Compound; System; Theory; Remark; Isotropic ⁶⁹Ga hyperfine coupling [MHz]; Principal ⁶⁹Ga hyperfine value (smallest in size) [MHz]; Principal ⁶⁹Ga hyperfine value (middle in size) [MHz]; Principal ⁶⁹Ga hyperfine value (largest in size) [MHz]
amorphous In-Ga oxide (In:Ga = 1:5); "Ga atom (neighbours O at 1.84, 1.88, 1.99, 1.99 and 2.05 Å; nearest metal Ga at 2.78 Å; 4.8 Å from the defect) at an O vacancy (charge +1; the missing O was bonded to 3 Ga; nearest metals Ga at 1.8 Å, Ga at 1.8 Å, Ga at 2.0 Å, Ga at 3.3 Å and Ga at 3.5 Å)"; r2SCAN meta-GGA; "not checked against measurements; a learned potential made the glass; this method's Ga and In couplings were 30 to 70% too small in two measured radicals; the isotropic part lacks core polarization; this form is never the stable one in HSE06"; 42.1; 39.1; 39.2; 48.0
amorphous gallium zinc oxide with an atomic Ga:Zn ratio of 5:1; "Ga atom (neighbours O at 1.79, 1.84 and 1.90 Å; nearest metal Ga at 2.66 Å; 2.11 Å from the defect) with the most spin in its sphere at an O vacancy (charge +1; the missing O was bonded to 3 Ga; nearest metals Ga at 1.9 Å, Ga at 2.1 Å, Ga at 2.4 Å, Ga at 2.4 Å and Ga at 3.2 Å)"; LAK on r2SCAN geometries; "not checked against measurements; a learned potential made the glass; the isotropic part lacks core polarization; this form is never the stable one in HSE06"; 1081; 1011; 1014; 1219
a-In–Ga–Zn–O with cation ratio In:Ga:Zn = 1:3:2; "Ga atom (neighbours O at 1.83, 1.85, 1.95 and 1.96 Å; nearest metal Zn at 2.91 Å; 7.13 Å from the defect) at an O vacancy holding one H (charge 0; as H on metal; the missing O was bonded to 2 Ga and 1 Zn; nearest metals Ga at 1.9 Å, Zn at 1.9 Å, Ga at 2.5 Å, Ga at 3.2 Å and In at 3.4 Å)"; r2SCAN meta-GGA; "not checked against measurements; a learned potential made the glass; this method's Ga and In couplings were 30 to 70% too small in two measured radicals; the isotropic part lacks core polarization; this form is never the stable one in HSE06"; 47.6; 46.2; 46.4; 50.3
amorphous Ga2O3; "Ga atom (neighbours O at 1.87, 1.89, 1.94, 1.98 and 2.17 Å; nearest metal Ga at 2.83 Å; 1.9 Å from the defect) at an O vacancy (charge +1; the missing O was bonded to 3 Ga; nearest metals Ga at 1.8 Å, Ga at 1.9 Å, Ga at 2.2 Å, Ga at 3.4 Å and Ga at 3.5 Å)"; HSE06 on r2SCAN geometries; "not checked against measurements; a learned potential made the glass; this method's Ga and In couplings were 30 to 70% too small in two measured radicals; the isotropic part lacks core polarization; this form is never the stable one in HSE06"; 170; 156; 157; 199
a-InGaZnO4 model prepared by cooling at 270 K/ps; "Ga atom (neighbours O at 1.84, 1.85, 1.87 and 1.88 Å; nearest metal Ga at 3.07 Å; 3.31 Å from the defect) at an O vacancy (charge +1; the missing O was bonded to 2 In and 1 Ga; nearest metals In at 1.1 Å, In at 2.4 Å, Ga at 2.9 Å, Ga at 3.3 Å and Zn at 3.7 Å)"; HSE06 on r2SCAN geometries; "not checked against measurements; a learned potential made the glass; the structure isn't a minimum in HSE06; this method's Ga and In couplings were 30 to 70% too small in two measured radicals; the isotropic part lacks core polarization; this form is never the stable one in HSE06"; 42.6; 41.4; 42.4; 44.2
amorphous gallium zinc oxide with an atomic Ga:Zn ratio of 1:2; "Ga atom (neighbours O at 1.82, 1.83, 1.87 and 1.91 Å; nearest metal Zn at 3.02 Å; 5.03 Å from the defect) at an O vacancy (charge +1; the missing O was bonded to 1 Ga and 2 Zn; nearest metals Ga at 1.7 Å, Zn at 1.9 Å, Zn at 2.3 Å, Ga at 3.0 Å and Ga at 3.5 Å)"; r2SCAN meta-GGA; "not checked against measurements; a learned potential made the glass; this method's Ga and In couplings were 30 to 70% too small in two measured radicals; the isotropic part lacks core polarization; this form is never the stable one in HSE06"; 42.9; 41.2; 41.3; 46.2
a-In–Ga–Zn–O with cation ratio In:Ga:Zn = 1:4:1; "Ga atom (neighbours O at 1.81, 1.85, 1.87 and 1.90 Å; nearest metal Ga at 3.19 Å; 6.79 Å from the defect) at an O vacancy holding one H (charge 0; as H on metal; the missing O was bonded to 1 In, 2 Ga and 1 Zn; nearest metals Ga at 1.8 Å, Zn at 2.1 Å, In at 2.3 Å, Ga at 2.5 Å and Ga at 3.5 Å)"; r2SCAN meta-GGA; "not checked against measurements; a learned potential made the glass; it may ionize in a larger cell; this method's Ga and In couplings were 30 to 70% too small in two measured radicals; the isotropic part lacks core polarization; this form is never the stable one in HSE06"; 211; 207; 208; 219
amorphous In-Ga-Zn oxide (In:Ga:Zn = 2:1:1); "Ga atom (neighbours O at 1.84, 1.86 and 1.95 Å; nearest metal Zn at 2.83 Å; 1.81 Å from the defect) with the most spin in its sphere at an O vacancy (charge +1; the missing O was bonded to 1 Ga and 2 Zn; nearest metals Ga at 1.8 Å, Zn at 2.0 Å, Zn at 2.8 Å, Zn at 3.0 Å and Zn at 3.3 Å)"; LAK on r2SCAN geometries; "not checked against measurements; a learned potential made the glass; the isotropic part lacks core polarization; this form is never the stable one in HSE06"; 2303; 2223; 2224; 2462